{"formula": "2H-SiC", "sg": "P63mc", "xc": "GFN1-xTB (tight binding)", "energy relative to the R3m structure [meV/atom]": 23.86}
{"formula": "4H-zinc(II) sulfide", "sg": "#186", "case": "initial space group P63mc", "xc": "PBEsol+U", "remark": "doubtful: it includes the strain energy of another functional's geometry", "energy relative to the R3m structure [meV/atom]": 0.29}
{"formula": "BiSb (bismuth antimonide)", "sg": "#216", "xc": "WC", "remark": "doubtful: it includes the strain energy of another functional's geometry", "energy relative to the R3m structure [meV/atom]": 320.2}